Formula; Method; Remark; Result
gas-phase reaction AlH2(nPr) → AlH + C3H8; ωB97M(2)//PBE0-D3(BJ); not checked against measurements; reaction enthalpy at 298 K 101.4 kJ/mol
the gas-phase reaction Si(NMe2)3(OtBu) → Si(NMe2)3(OH) + Me2C=CH2; r2SCAN-D4//PBE0-D3(BJ); not checked against measurements; reaction enthalpy at 298 K 62.4 kJ/mol
gas-phase reaction WF4 + NH3 → WF3(NH2) + HF; CCSD(T)//PBE0-D3(BJ); not checked against measurements; reaction enthalpy at 298 K 34.5 kJ/mol
gas-phase reaction SeH(SH) → Se + H2S; ωB97M(2)//PBE0-D3(BJ); not checked against measurements; reaction enthalpy at 298 K 169.1 kJ/mol
gas-phase reaction Zn(C2H5)I → ZnI + C2H5; ωB97M(2)//PBE0-D3(BJ); not checked against measurements; reaction enthalpy at 298 K 282.8 kJ/mol
gas-phase reaction Al(CH3CH(CH2)CH3)2(EtCp) → Al(CH3CH(CH2)CH3)(EtCp) + CH3CH(CH2)CH3; PBE0-D3(BJ); not checked against measurements; "reaction enthalpy at 298 K 295.6 kJ/mol; reaction entropy at 298 K and 1 bar 205 J/(mol K)"
gas-phase reaction ZnCl(NHMe) → ZnHCl + HN=CH2; ωB97M-V//PBE0-D3(BJ); not checked against measurements; "reaction enthalpy at 298 K 99.9 kJ/mol; Gibbs energy of reaction at 298 K and 1 bar 60 kJ/mol; Gibbs energy of reaction at 500 K and 1 bar 33 kJ/mol; Gibbs energy of reaction at 700 K and 1 bar 5 kJ/mol"
gas-phase reaction Sn(NEtMe)4 + H2S → Sn(NEtMe)3(SH) + HNEtMe; ωB97M-V//PBE0-D3(BJ); not checked against measurements; "reaction enthalpy at 298 K -63.3 kJ/mol; Gibbs energy of reaction at 298 K and 1 bar -74 kJ/mol; Gibbs energy of reaction at 500 K and 1 bar -81 kJ/mol; Gibbs energy of reaction at 700 K and 1 bar -89 kJ/mol"
the gas-phase reaction SiCl3OH → SiCl2OH + Cl; PBE0-D3(BJ); not checked against measurements; "reaction enthalpy at 298 K 456.0 kJ/mol; reaction entropy at 298 K and 1 bar 147 J/(mol K)"
the gas-phase reaction IrF6 → IrF5 + F; r2SCAN-D4//PBE0-D3(BJ); not checked against measurements; reaction enthalpy at 298 K 362.9 kJ/mol
gas-phase reaction RuOF3 → RuOF2 + F; r2SCAN+rVV10//PBE0-D3(BJ); "not checked against measurements; a ground state's spin is unsure"; reaction enthalpy at 298 K 341.2 kJ/mol
the gas-phase abstraction TaBr5 + SiCl3 → TaBr4 + SiBrCl3; ωB97M-V//ωB97X-D3(BJ); "this method missed its lab check on transition metals' reaction enthalpies; strong spin-orbit coupling is left out"; "reaction enthalpy at 298 K -133.9 kJ/mol; Gibbs energy of reaction at 100 °C and 1 bar -135.8 kJ/mol; Gibbs energy of reaction at 200 °C and 1 bar -135.9 kJ/mol; Gibbs energy of reaction at 300 °C and 1 bar -136.0 kJ/mol; Gibbs energy of reaction at 400 °C and 1 bar -136.0 kJ/mol"
gas-phase reaction AlCl2(NEtMe) → AlCl2(NHMe) + C2H4; r2SCAN-D4//PBE0-D3(BJ); not checked against measurements; reaction enthalpy at 298 K 80.9 kJ/mol
gas-phase reaction Si(nPr)4 → SiH(nPr)3 + propene; PBE0-D3(BJ); not checked against measurements; "reaction enthalpy at 298 K 128.7 kJ/mol; reaction entropy at 298 K and 1 bar 187 J/(mol K)"
gas-phase reaction SeH(NiPr2) → SeH2 + iPrN=CMe2; PBE0-D3(BJ); not checked against measurements; "reaction enthalpy at 298 K -3.8 kJ/mol; reaction entropy at 298 K and 1 bar 177 J/(mol K)"
gas-phase reaction SiH3OCH(CH3)2 → SiH2OCH(CH3)2 + H; PBE0-D3(BJ); not checked against measurements; "reaction enthalpy at 298 K 364.3 kJ/mol; reaction entropy at 298 K and 1 bar 116 J/(mol K)"
the gas-phase reaction Se(OMe)2 + H2O → Se(OH)(OMe) + MeOH; ωB97M(2)//PBE0-D3(BJ); not checked against measurements; reaction enthalpy at 298 K 15.8 kJ/mol
gas-phase reaction TaCl4(NEt2) → TaHCl4 + EtN=CHMe; r2SCAN-D4//PBE0-D3(BJ); not checked against measurements; reaction enthalpy at 298 K 193.6 kJ/mol
gas-phase reaction cyclo[C(CH3)(SiI3)CHCHCHCH] → cyclo[C(CH3)(SiI2)CHCHCHCH] + I; r2SCAN+rVV10//PBE0-D3(BJ); not checked against measurements; reaction enthalpy at 298 K 273.0 kJ/mol
gas-phase reaction WOF2 → WF2 + O; r2SCAN-D4//PBE0-D3(BJ); "not checked against measurements; the program warned about an electronic state; spin-orbit coupling is treated only roughly; a ground state's spin is unsure"; reaction enthalpy at 298 K 780.7 kJ/mol
the gas-phase reaction CH3CH(CH3)NCH2 → CH3CHCH2 + CH2NH; r2SCAN+rVV10//PBE0-D3(BJ); not checked against measurements; reaction enthalpy at 298 K 100.7 kJ/mol
gas-phase reaction AsH2(SiH3) → AsH + SiH4; ωB97M-V//PBE0-D3(BJ) in PySCF; not checked against measurements; reaction enthalpy at 298 K 182.1 kJ/mol
the gas-phase reaction CH3C(CH2)NC(CH3)NC(CH3)CH3 → CH3C(CH3)NC(CH3)NH + CH2CCH2; ωB97M(2)//PBE0-D3(BJ); not checked against measurements; reaction enthalpy at 298 K 145.8 kJ/mol
the gas-phase protolysis Rh(CH2CHCH2)(CO)2 + N2H4 → Rh(NH2NH)(CO)2 + CH3CHCH2; ωB97M-V//ωB97X-D3(BJ); this method missed its lab check on transition metals' reaction enthalpies; "reaction enthalpy at 298 K 24.1 kJ/mol; Gibbs energy of reaction at 100 °C and 1 bar 17.4 kJ/mol; Gibbs energy of reaction at 200 °C and 1 bar 15.5 kJ/mol; Gibbs energy of reaction at 300 °C and 1 bar 13.6 kJ/mol; Gibbs energy of reaction at 400 °C and 1 bar 11.6 kJ/mol"
gas-phase reaction SiH3Me → SiHMe + H2; CCSD(T)//PBE0-D3(BJ); -; reaction enthalpy at 298 K 234.8 kJ/mol
gas-phase ligand exchange Ir(C2H4)2Cp + AlCl3 → Ir(C2H4)2Cl + AlCpCl2; PW6B95-D3(BJ)//ωB97X-D3(BJ); not checked against measurements; reaction enthalpy at 298 K 154.9 kJ/mol
gas-phase reaction Al(CH3CH(CH3)O)(N(CH3)2)2 → Al(CH3CH(CH3)O)(N(CH3)2) + N(CH3)2; ωB97M-V//PBE0-D3(BJ) in PySCF; not checked against measurements; reaction enthalpy at 298 K 390.5 kJ/mol
the gas-phase silylation AlH(CH3)2 + SiH2Cl2 → AlH(SiHCl2)(CH3) + CH4; r2SCAN-D4//ωB97X-D3(BJ); not checked against measurements; reaction enthalpy at 298 K -6.4 kJ/mol
gas-phase reaction CH3NCO → CH3N + CO; rev-vdW-DF2//PBE0-D3(BJ); not checked against measurements; reaction enthalpy at 298 K 350.5 kJ/mol
the gas-phase insertion TaF5 + SiF2 → Ta(SiF3)F4; CCSD(T)//ωB97X-D3(BJ); the same calculation in ωB97M-V missed its lab check on transition metals' reaction enthalpies; reaction enthalpy at 298 K -95.4 kJ/mol
gas-phase reaction AlH(CH3)F → AlHF + CH3; ωB97M-V//PBE0-D3(BJ); not checked against measurements; reaction enthalpy at 298 K 357.8 kJ/mol
gas-phase reaction HN(CH3)2 → CH3NH + CH3; r2SCAN+rVV10//PBE0-D3(BJ); -; reaction enthalpy at 298 K 305.5 kJ/mol